Calculated properties

DFT-PBEsol run on Sc2GaN3(001) slab [I4/mmm], 19.7 Å film finished: calculated band gap = 0.20 eV
PET-OMat-S+D3(BJ) (machine-learned potential) run on In3AlGa2N6 [P31m] finished: volume per atom = 13.4 Å^3/atom
PBE+D3(BJ) run on Mo4S5Te3 [P3m1], vanadium at the Mo position (site 4 of 4), 1 in 16 (remark: doubtful) finished: total spin moment ms of the cell = 0.163 Bohr magnetons, maximum site-projected spin moment = 0.051 Bohr magnetons
DFT-PBE run on GaAlN2 [P3m1], Va_Ga^{0} (site 3 of 3), 48-atom cell (remark: doubtful) finished: calculated largest energy gap near the Fermi level = 1.315 eV
DFT (LDA) run on CaSn3Te4 [Pm-3m] finished: volume per atom = 30.9 Å^3/atom
DFT-PBE run on ReRu(10-10) slab [P-3m1], 4.8 Å film finished: calculated band gap = 0.00 eV
PET-OMat-S+D3(BJ) (machine-learned potential) run on MoSSe [Cm], nanosheet, 3 layers finished: cleavage energy = 0.54 J m-2
MACE-MPA-0+D3(BJ) (machine-learned potential) run on GeS2 [P3221], (10-11) surface, 8.0 Å film finished: surface energy per unit area = 0.54 J m-2
DFT-PBEsol run on CdMgO2(10-10) slab [R-3m], 5.4 Å film (remark: doubtful: a label or description may not fit the structure that was computed) finished: calculated band gap = 0.28 eV
SevenNet-0 (machine-learned potential) run on antimony selenoiodide [Pnma], F_i^{0}, 24-atom cell, from the pure elements (remark: doubtful: it includes the strain energy of another functional's geometry) finished: formation energy E_f = -1.77 eV
DFT-PBE run on TaSiC2(11-20) slab [R3m], 9.6 Å film finished: electron work function = 3.75 eV
r²SCAN+rVV10 run on Bi2TiWO8 [C2], Va_Bi^{0} (site 1 of 2), 24-atom cell finished: calculated largest energy gap near the Fermi level = 1.986 eV, calculated energy gap between occupied and unoccupied states = 0.630 eV